Computed values

Calculations on Li$_{2}$AgZnF$_{6}$ (P1, triclinic) with r2SCAN yield a hole mass (at 4° from [01−1]) of 4.7 m_e, a hole mass (at 27° from the normal to the bc plane) of 7.7 m_e and a hole mass (at 19° from [1−1−1]) of 11 m_e. Calculations on BaPtWO$_{6}$ (P312, trigonal) with r2SCAN yield an electrons per atom (filled shells, Ba 5p) of 5.9, a band centre from the valence band top (filled shells, Ba 5p) of -11.11 eV, an electrons per atom (filled shells, Pt 5d) of 7.6, a band centre from the valence band top (filled shells, Pt 5d) of -3.60 eV, an electrons per atom (filled shells, W 5d) of 3.1 and a band centre from the valence band top (filled shells, W 5d) of -5.10 eV. Calculations on BaPd$_{4}$CuSb$_{2}$ (R-3m, rhombohedral) with r2SCAN yield a mean Bader charge (Ba) of 1.28 e, a mean Bader charge (Pd) of -0.49 e, a mean Bader charge (Cu) of 0.28 e and a mean Bader charge (Sb) of 0.20 e. With r2SCAN+rVV10, we obtain for BaPdAs (P6$_{3}$/mmc, hexagonal) a states at the Fermi level per eV per atom of its element (Ba 5d) of 0.25, a states at the Fermi level per eV per atom of its element (Pd 4d) of 0.52, a states at the Fermi level per eV per atom of its element (As 4s) of 0.020 and a states at the Fermi level per eV per atom of its element (As 4p) of 0.94. With r2SCAN+rVV10, we obtain for TlSnAsTe$_{3}$ (P2$_{1}$/m, monoclinic) an electrons per atom (filled shells, Tl 6s) of 1.9, a band centre from the Fermi level (filled shells, Tl 6s) of -5.37 eV, an electrons per atom (filled shells, Tl 6p) of 1.2, a band centre from the Fermi level (filled shells, Tl 6p) of -4.40 eV, an electrons per atom (filled shells, Sn 5s) of 1.8 and a band centre from the Fermi level (filled shells, Sn 5s) of -6.21 eV. Calculations on BaCaCu$_{2}$Si$_{2}$ (P-3m1, trigonal) with r2SCAN yield a states at the Fermi level of 0.69 per eV per atom. With r2SCAN, we obtain for filled skutterudite BaIr$_{4}$As$_{12}$ a field gradient Vzz (Ba) of 0.00 ×10²¹ V/m², a field gradient Vzz (As) of -10.9 ×10²¹ V/m², a field gradient's asymmetry (As) of 0.43, a quadrupole coupling size (As) of 82.1 MHz and a highest NQR line (As) of 42.3 MHz. With r2SCAN, we obtain for CrCu5Ga2 (P4/mmm) an electrons per atom (filled shells, Cr 3d) of 5.1, a band centre from the Fermi level (filled shells, Cr 3d) of -1.99 eV, an electrons per atom (filled shells, Cu 3d) of 9.7, a band centre from the Fermi level (filled shells, Cu 3d) of -3.38 eV, an electrons per atom (filled shells, Ga 4s) of 1.3 and a band centre from the Fermi level (filled shells, Ga 4s) of -7.34 eV. Calculations on CuPdPtSe$_{4}$ (Imma, orthorhombic) with HSE06 yield a computed band gap of 0.0 eV. Calculations on Nb$_{3}$Al$_{3}$C (Fd-3m, cubic) with r2SCAN yield a mean Bader basin volume (Nb) of 15.4 Å³, a mean Bader basin volume (Al) of 15.0 Å³ and a mean Bader basin volume (C) of 11.5 Å³. With r2SCAN, we obtain for CrPt$_{5}$As (P4/mmm, tetragonal) a magnetisation of 0.36 T and a spin polarisation at Fermi level of 78 %. Calculations on MgZnS2 (Cm) with r2SCAN yield an electron mass (along b) of 0.24 m_e, an electron mass (along a) of 0.25 m_e and an electron mass (normal to the ab plane) of 0.28 m_e.